Simulation summary

At the PBEsol on HSE06 geometries level, technetium substituting for tin (Tc_Sn) in rutile SnO₂ (charge 0, spin 3/2, about D2h symmetry, nucleus: Sn with 6 O at 2.06 to 2.07 Å, 3.19 Å from the atom with the most spin, mean of 2 alike) (remark: the isotropic part lacks core polarization) shows an a_iso(¹¹⁹Sn) of -259 MHz and an axial component b of the tin-119 hyperfine tensor (A∥ = A_iso + 2b) of -4.35 MHz. At the PBEsol on HSE06 geometries level, tin substituting for silicon adjacent to arsenic substituting for silicon (Sn_Si–As_Si) in α-quartz SiO₂ in P3₂21 (charge 0, spin 1/2, about C1 symmetry, nucleus: Sn with 4 O at 1.90 to 1.93 Å, part of the defect, 3.25 Å from the atom with the most spin) (remark: this charge is never the stable one; the isotropic part lacks core polarization) shows an a_iso(¹¹⁹Sn) of -104 MHz and an axial component b of the tin-119 hyperfine tensor (A∥ = A_iso + 2b) of -1.64 MHz. At the PBEsol on HSE06 geometries level, tin substituting for hafnium adjacent to tin substituting for hafnium (Sn_Hf–Sn_Hf) in monoclinic HfO₂ in P2₁/c (charge +1, spin 1/2, about C1 symmetry, nucleus: Sn with 6 O at 2.03 to 2.20 Å, part of the defect, 3.88 Å from the atom with the most spin) (remark: the isotropic part lacks core polarization) shows an a_iso(¹¹⁹Sn) of 35.0 MHz and an axial component b of the tin-119 hyperfine tensor (A∥ = A_iso + 2b) of 0.54 MHz. At the HSE06 level, Sn on C's site next to a vacancy of C in C in Fd-3m (charge -1, spin 1/2, about C2h symmetry, nucleus: Sn with 6 C at 2.08 to 2.09 Å, part of the defect, 2.09 Å from the atom with the most spin) (remark: the isotropic part lacks core polarization) shows an a_iso(¹¹⁹Sn) of 996 MHz and an axial component b of the tin-119 hyperfine tensor (A∥ = A_iso + 2b) of -17.2 MHz.